InB2N3, nanosheet
functional: PBE
ionization potential: 5.18 eV